Calculated properties

compound & symmetry & system & theory & strain normal to the (001) plane [%] \\
\hline
anatase TiO2 & I41/amd & -1% biaxial strain in the (001) plane & PBEsol & 1.600 \\